Computed values

one Ne atom on free-standing monolayer 1H-MoS2 with O in place of one S of the upper face
functional: rev-vdW-DF2 on r²SCAN+rVV10 geometries
remark: r2SCAN+rVV10 missed its lab check on the few such cases measured
adsorption energy (in its physisorption well on the upper side, negative if bound): -0.055 eV

an isolated pair of neutral F and Se atoms, lowest electronic state found, head-on collision, by centre-of-mass energy
functional: scalar-relativistic ωB97M-V
remark: not checked against measurements
distance of closest approach r0 at E = 1000 eV: 0.4246 angstrom
distance of closest approach r0 at E = 3000 eV: 0.2773 angstrom

gas-phase fragmentation of CHF=CH into C2H2 and atomic fluorine, parent molecule: 2-fluorovinyl radical
functional: ωB97M-V//ωB97X-D3(BJ)
remark: not checked against measurements
BDE at 0 K: 1.97 eV

the reaction cyclo[CCCH2CH2CHCHCH2CH]* + O* → cyclo[CCCH2CHCHCHCH2CH]* + OH* on Rh(211)
functional: harmonic transition-state theory on rev-vdW-DF2
remark: this method missed its lab check on barriers
log₁₀(k1/s⁻¹), forward step, per site with θ = 1 for each adsorbed reactant, T = 200 °C: -1.3
log₁₀(k1/s⁻¹), forward step, per site with θ = 1 for each adsorbed reactant, T = 300 °C: 1.2
log₁₀(k1/s⁻¹), forward step, per site with θ = 1 for each adsorbed reactant, T = 400 °C: 3.0
base-10 logarithm of the per-site reverse rate constant in s⁻¹ at 300 °C and unit coverages: -1.0

non-crystalline InGaZnO4 formed by cooling at 270 kelvin per picosecond, Ga atom (bonded to 5 O; 3.75 Å from the defect) at an O vacancy (charge +2; the missing O was bonded to 1 In, 1 Ga and 2 Zn; nearest metals In at 2.4 Å, Zn at 2.4 Å, Ga at 2.6 Å, Zn at 3.0 Å and Zn at 3.2 Å)
functional: HSE06 on r²SCAN geometries
remark: such values missed their lab check; a learned potential made the glass; the sign means little, as η is near 1
⁷¹Ga quadrupole coupling constant (C_Q): 12.3 MHz

hydroxylated (-111) face of monoclinic-phase ZrO2 bearing 4.5 bridging OH groups per square nanometer, surface Zr atom (bonded to 6 O, and to S of the adsorbate; 1.2 Å below the adsorbate-free surface's top heavy atom) beside reacted PhSH (split into C6H5S (on Zr) and H (on O)), θ = 0.75 nm⁻²
functional: HSE06 ΔSCF on r²SCAN+rVV10 geometries
remark: its lab check passed, but had no case like this; its calibration, in a metal, may not carry over; other products may be lower; less sure for a transition metal in a compound
BE(Zr 3d5/2) relative to E_vac of the surface prior to adsorption (single-line experimental calibration): 186.10 eV

the aqueous conversion of [Co(C2H4O7P2)(H2O)3]⁻ (octahedral, quintet, ligand bound by 1 alcohol O and 2 phosphoryl O, protonated at phosphoryl O) to [Co(C2H4O7P2)(H2O)4]⁻ (octahedral, singlet, ligand bound by 2 phosphoryl O, protonated at alcohol O), balanced by liquid water; ligand, in any protonation state: 1-hydroxyethane-1,1-diphosphonate
functional: PBE0-D3(BJ)/SMD//B3LYP-D4 with no outer waters
remark: not checked against measurements; a ligand is largely a radical, so the oxidation state is only formal
standard ΔG at 25 °C: 62.5 kJ/mol

RuAl(110) (clean surface), Cl atom (bonded to Si; one of 2 alike) of intact adsorbed SiCl4, θ = 1.00 nm⁻²
functional: r²SCAN ΔSCF on r²SCAN+rVV10 geometries
remark: its lab check passed, but had no case like this; at best metastable, as a reacted form is lower; a charge-transfer final state, so the main line may lie higher
binding energy of the Cl 2p3/2 photoemission line (zero at the Fermi level, calibrated using one measured line): 200.88 eV

gas-phase dissociation IrCp(CO)(PMe3) → IrCp(PMe3) + CO
functional: B2GP-PLYP-D3(BJ)//ωB97X-D3(BJ)
remark: not checked against measurements
BDE at 0 K: 3.49 eV

a-InGaO (In:Ga = 1:5), In atom (bonded to 6 O; 3.51 Å from the defect) at an O vacancy holding one H (charge -1; as H on metal; the missing O was bonded to 1 In and 3 Ga; nearest metals Ga at 1.5 Å, Ga at 2.1 Å, Ga at 2.1 Å, In at 2.3 Å and In at 3.5 Å)
functional: HSE06 on r²SCAN geometries
remark: such values missed their lab check, which had only other elements; a learned potential made the glass; metals trap two of the electrons, and in HSE06 such forms are almost never as stable as charge +1; the sign means little, as η is near 1
indium-115 quadrupolar coupling C_Q: -154 MHz

the gas-phase reaction TaHF4 → TaHF3 + F
functional: a collision-limit estimate on ωB97M(2)//PBE0-D3(BJ)
remark: not checked against measurements
maximum possible log10 k∞ at 200 °C, k∞ in s⁻¹: -46.6
maximum possible log10 k∞ at 300 °C, k∞ in s⁻¹: -35.3
maximum possible log10 k∞ at 400 °C, k∞ in s⁻¹: -27.4

B4HfIr3 [P6_3/m, hexagonal], relaxed using the r2SCAN functional
functional: LAK + Boltzmann transport with a constant relaxation time
remark: the same calculation in r2SCAN missed its lab check on Hall coefficients for a constant mean free path; so anisotropic that a polycrystal's value can lie far from the mean
low-field Hall coefficient R0 for H ∥ a at T = 295 K: -6.30 ×10⁻¹⁰ m³/C
ordinary part of the weak-field Hall coefficient at 295 K for H//c (RH < 0 if electron-like): 0.163 ×10⁻¹⁰ m³/C
ordinary Hall coefficient R0 in the weak-field limit at 295 K, averaged over directions (negative for electron-like carriers): -4.15 ×10⁻¹⁰ m³/C

gas-phase addition of CH4 to OsO4 to form OsO2(CH3O)(OH)
functional: ωB97X-D3(BJ)
S(TS) − S(separated reactants) at 298 K and 1 bar on the singlet spin surface: -121.9 J/(mol K)
zero-point vibrational energy contribution to the enthalpy of activation from separated reactants along the singlet path: -4.4 kJ/mol

single Re atom on freestanding pristine monolayer WS2 in the 1H phase
functional: r²SCAN+rVV10
remark: this method missed its lab check; a lower state that displaces an atom of the sheet isn't counted
most favorable site energy measured from bulk rhenium: 6.63 eV

β-Si3N4 [P63/m], Ta on Si's site, net spin 0 μB at charge -1 and 1 μB at charge -2
functional: HSE
remark: the spin is unsure; such energies were too low in their lab check
E_abs for electron photoemission to the conduction band from q = -2 (vertical): 1.46 eV
vertical luminescence energy for valence-band hole capture, initial defect charge -2: 4.30 eV

amorphous TiO2 with 4.1 OH per nm², reaction O-H* + Ru(EtCp)2 → O-Ru(EtCp)* + EtCpH (Ru(EtCp)2 = bis(ethylcyclopentadienyl)ruthenium) at a full inhibitor layer of aniline (bound by aniline + OH* → C6H6N* + H2O; 2.7 per nm²), 1.46 nm² cell, gas at 10 Pa
functional: transition-state theory on HSE06-D3(BJ)//r²SCAN+rVV10
remark: not checked against measurements; one patch of a glass that a learned potential made; with estimated vibrations
log k (base 10, k in s⁻¹) for the surface reaction from the adsorbed state at 250 °C: -15.0